MgZnSe2 in P-4m2, No. 115, V_Zn by r2SCAN+rVV10 with HSE06 band edges → spectral width of the emission at room temperature (e⁻ capture, initial q = -1) 0.39 eV
CrSiS3 in R-3, No. 148 by r2SCAN+rVV10 → monolayer thickness t (top to bottom atomic plane) 3.11 angstrom, monolayer strain on release from the crystal -0.2 %, d_interlayer (bulk) 6.28 angstrom, closest atomic contact between neighboring layers 3.71 angstrom
HfO2 in Pca21, No. 29, V_Hf–Si_Hf by HSE06 hybrid DFT (remark: the host may rearrange around Si_Hf–v_Hf(0); v_Hf(0) can rearrange into a lower defect; the host may rearrange around v_Hf(0); v_Hf can rearrange into a lower defect) → pairing energy (positive means attraction) for Si_Hf^0 + V_Hf^0 → (Si_Hf-V_Hf)^0 1.28 eV
monoclinic GaAlO3, Al_Ga, in the growth regime where the defect forms most readily by r2SCAN with HSE06 band edges → defect formation energy of the 0 charge state for EF at the valence band edge -0.01 eV
X1-La2SiO5, neutral V_O, Wyckoff position 4e at (0.23, 0.25, 0.3), O-rich limit by r2SCAN meta-GGA → E_f 6.16 eV
GaO in P41212, No. 92, Cl_O, in the growth regime where the defect forms most readily by r2SCAN with HSE06 band edges → defect formation energy of the +1 charge state for EF at the valence band edge -1.17 eV, defect formation energy of the 0 charge state for EF at the valence band edge 2.29 eV, defect formation energy of the -1 charge state for EF at the valence band edge 4.98 eV
Ti6Sn2N in P-3m1, (0001) surface, ending in Ti3Sn over N by r2SCAN meta-GGA → specific surface energy 1.66 J/m2
Sm2O2(CN2) in P-3m1, No. 164, V_O by HSE06 hybrid DFT (remark: further charges may be stable; 4f levels left out) → (2+/+) level relative to the valence band maximum 2.64 eV, (2+/+) level's depth below the conduction band minimum 2.41 eV, (+/0) level relative to the valence band maximum 3.56 eV, (+/0) level's depth below the conduction band minimum 1.49 eV, (0/-) level relative to the valence band maximum 4.65 eV, (0/-) level's depth below the conduction band minimum 0.40 eV
Ca4As2S(100) surface in I-42d, No. 122, terminated by half a layer of Ca, with 2 S beneath, from the bulk band edges by r2SCAN meta-GGA → ionization potential (IP) 3.51 eV
Np2O2IBr in P4mm, No. 99 by r2SCAN+rVV10 → exfoliation energy 19.7 meV Å⁻², exfoliation energy E_exf 53 meV atom⁻¹, ΔV_vac across the monolayer 0.09 eV
YOF in R-3m, Ga migration by the interstitial mechanism, rhombohedral, charge +1 by r2SCAN meta-GGA → (0 0 1) in-plane migration barrier 1.52 eV, upper-bound migration barrier for 3D percolation 2.28 eV
SrSbS2F in P-1, No. 2, H_i, in the growth regime where the defect forms most readily by r2SCAN+rVV10 with HSE06 band edges (remark: further charges may be stable) → defect formation energy of the +1 charge state for EF at the valence band edge -0.26 eV, defect formation energy of the -1 charge state for EF at the valence band edge 3.43 eV
Ba3GeO5 in I4/mcm, O vacancy, site 4c at 0 0 0 by r2SCAN with HSE06 band edges (remark: further charges may be stable; The perfect crystal gains by a distortion that a defect or a carrier set off in another calculation, so it is probably unstable at 0 K, and these numbers are for the undistorted form) → ZPL (h⁺ capture at q = +1) 2.74 eV, relaxation energy for hole capture in charge state +1 0.81 eV, ⟨ħω⟩ (h⁺ capture, initial q = +1) 38 meV, lower bound on the Huang–Rhys factor S for hole capture in charge state +1 21.3, classical barrier for nonradiative hole capture in charge state +1 1.14 eV, emission maximum assuming radiative hole capture by a center of charge +1 1.92 eV
CdZn7Se8 in F-43m, No. 216, F_Se, 16e site (0.87, 0.87, 0.87) by r2SCAN with HSE06 band edges → ZPL (h⁺ capture at q = -1) 1.54 eV, relaxation energy for hole capture in charge state -1 0.49 eV, ⟨ħω⟩ (h⁺ capture, initial q = -1) 21 meV, lower bound on the Huang–Rhys factor S for hole capture in charge state -1 23.7, classical barrier for nonradiative hole capture in charge state -1 0.56 eV, emission maximum assuming radiative hole capture by a center of charge -1 1.05 eV
RbCdCl3 in Pnma, No. 62, S_Cl, multiplicity 4, Wyckoff letter c, fractional position 0.47, 0.25, 0.1 by r2SCAN+rVV10 with HSE06 band edges → zero-phonon line (ZPL) for electron capture at q = 0 3.13 eV, Franck-Condon shift dFC for capture of an electron by a center of charge 0 1.07 eV, mean phonon energy ħω for electron capture at q = 0 21 meV, lower-bound Huang-Rhys factor for capture of an electron by the defect with charge 0 50.5, classical nonradiative multiphonon (NMP) barrier for electron capture in charge state 0 0.99 eV, photoluminescence peak energy for radiative recombination of a conduction-band electron with the defect in charge state 0 2.06 eV
Te2SO7 in Pmn21, No. 31, H_i, in the growth regime where the defect forms most readily by r2SCAN+rVV10 with HSE06 band edges → defect formation enthalpy with the Fermi energy at midgap 0.62 eV
In7AlAs8 in F-43m, interstitial H by r2SCAN+rVV10 with HSE06 band edges (remark: further charges may be stable) → (+/-) level relative to the valence band maximum 0.69 eV, (+/-) level's depth below the conduction band minimum 0.01 eV
La4Ga2O9 cuspidine, neutral V_Ga, Wyckoff position 4e at (0.28, 0.69, 0.87), Ga-rich limit by r2SCAN meta-GGA → ΔEf without atomic relaxation 9.87 eV, total moment difference (final − initial) 1 μ_B
hexagonal La2O3 in P-3m1, No. 164, Hf_La–Ge_La by PBE0 → pairing energy (positive means attraction) for Ge_La^+ + Hf_La^+ → (Ge_La-Hf_La)^2+ 0.33 eV
olivine-type Mg2SiS4 in Pnma, P on Si's site by HSE06 hybrid DFT → (+/-) level relative to the valence band maximum 2.59 eV, (+/-) level's depth below the conduction band minimum 1.44 eV, (-/3-) level relative to the valence band maximum 3.70 eV, (-/3-) level's depth below the conduction band minimum 0.33 eV
Lu3Cu4Si4(121) surface in Immm, No. 71, Cu-terminated, with Si beneath by r2SCAN meta-GGA → mean tensile surface stress (τ11 + τ22)/2 1.0 N/m
BSeF in Pm by r2SCAN+rVV10 → exfoliation energy 13.5 meV Å⁻², exfoliation energy E_exf 35 meV atom⁻¹, exfoliation energy relative to a lower-energy bulk stacking 16.0 meV Å⁻², ionization potential (IP) of the isolated layer 6.83 eV, electron affinity (EA) of a single layer 3.00 eV
Ta3Pd2 in I4/mmm, (103) surface, ending in Ta over Ta and Pd by r2SCAN meta-GGA → E_vac − EF 3.87 eV
alpha-Al2O3 in R-3c, No. 167, Ga_Al–Cl_O by HSE06 hybrid DFT → spin magnetic moment in the +2 charge state 1 μ_B, spin magnetic moment in the +1 charge state 0 μ_B, spin magnetic moment in the -1 charge state 0 μ_B